Computed values

According to r2SCAN, FeIr₂Al₄ (R3̄m) has a colour CIELAB (L*) of 79, a colour CIELAB (a*) of 1, a colour CIELAB (b*) of 12 and a colour CIELAB (C*) of 12. According to r2SCAN, UTc₂Cu (P4/mmm) has a colour CIELAB (L*) of 84, a colour CIELAB (a*) of -1, a colour CIELAB (b*) of 2 and a colour CIELAB (C*) of 2. According to r²SCAN+rVV10, Au2InBi2 (P63/mmc) has a colour CIELAB (L*) of 86, a colour CIELAB (a*) of 1, a colour CIELAB (b*) of 2 and a colour CIELAB (C*) of 3. According to r2SCAN, Y₄N₃ (Pm3̄m) has a colour CIELAB (L*) of 58, a colour CIELAB (a*) of 9, a colour CIELAB (b*) of 1 and a colour CIELAB (C*) of 9. At the r2SCAN level, La₂BeSiN (P2₁/m) shows a colour CIELAB (L*) of 68, a colour CIELAB (a*) of 0.00, a colour CIELAB (b*) of 8 and a colour CIELAB (C*) of 8. According to r2SCAN, YRh₆P₄ (P6̄) has a colour CIELAB (L*) of 76, a colour CIELAB (a*) of -1, a colour CIELAB (b*) of 0.00 and a colour CIELAB (C*) of 1. At the r2SCAN level, Ca₂NiRuSn₄ (Amm2) shows a colour CIELAB (L*) of 74, a colour CIELAB (a*) of -1, a colour CIELAB (b*) of -1 and a colour CIELAB (C*) of 1. According to r2SCAN, Co₃Ir (Pmmm) has a colour CIELAB (L*) of 83, a colour CIELAB (a*) of 1, a colour CIELAB (b*) of 3 and a colour CIELAB (C*) of 3. According to r2SCAN, ScRuSn (P4/nmm) has a colour CIELAB (L*) of 71, a colour CIELAB (a*) of 2, a colour CIELAB (b*) of -7 and a colour CIELAB (C*) of 7. At the r2SCAN level, MnNi3 (Cmmm) shows a colour CIELAB (L*) of 80, a colour CIELAB (a*) of 1, a colour CIELAB (b*) of 0.00 and a colour CIELAB (C*) of 1. At the r2SCAN level, MgAu2Bi (P4/mmm) shows a colour CIELAB (L*) of 85, a colour CIELAB (a*) of 3, a colour CIELAB (b*) of 1 and a colour CIELAB (C*) of 3. At the r2SCAN level, DyFe₂B₂ (I4/mmm) shows a colour CIELAB (L*) of 74, a colour CIELAB (a*) of -2, a colour CIELAB (b*) of 1 and a colour CIELAB (C*) of 2.